Task: estimate the r2SCAN meta-GGA result for NaLaZr2O6 in #25.
Answer: m_e* 0.95 m_0

Task: estimate the GGA-PBEsol result for Zn2SiO4 in #122 (+2.4% [001] uniaxial strain).
Answer: m_e* 0.33 m_0

Q: What does r2SCAN meta-GGA give for Sc2GaAl2N5 in #166?
A: The m_e* is 0.43 m_0.

Q: What does vdW-DF-cx give for Rb2Te in #194 (under an applied pressure of 3 GPa)?
A: The m_e* is 0.24 m_0.

Task: estimate the GGA-PBE result for Mg2CdZnO4 in #160.
Answer: m_e* 0.24 m_0

Q: What does GGA-PBE give for Cs2CdSnBr5Cl in Amm2?
A: The m_e* is 0.29 m_0.

Task: estimate the GGA-PBEsol result for CuAu-ordered AlInAs2 in P-4m2 (+2.4% biaxial strain in the (001) plane, other dimensions held).
Answer: m_e* 0.03 m_0

Q: What does DFT-LDA give for HfSi4C5 in #156?
A: The m_e* is 0.85 m_0.

Task: estimate the GGA-PBE result for LaAlTa2S8 in Cm.
Answer: m_e* 0.85 m_0

Task: estimate the SCAN result for ZnGeN2 in #166.
Answer: m_e* 0.36 m_0

Q: What does PBE+D3(BJ) give for Ti2N2FBr in Pmm2 (remark: doubtful)?
A: The m_e* is 0.39 m_0.

Task: estimate the GGA-PBEsol result for Mg3Zn3W2N8 in #6 (under biaxial strain of -1.5% in the (001) plane).
Answer: m_e* 0.88 m_0

Q: What does GGA-PBE give for K2CrO4 in #63 (remark: doubtful)?
A: The m_e* is 5.35 m_0.

Q: What does rev-vdW-DF2 give for Pb4SSeTe2 in #12 (-1.5% [100] uniaxial strain) (remark: doubtful)?
A: The m_e* is 0.12 m_0.

Q: What does GGA-PBE give for Ge3SiO8 in C2 (+1% uniaxial strain along [100])?
A: The m_e* is 0.52 m_0.

Task: estimate the TPSS result for NaH in #225.
Answer: m_e* 0.48 m_0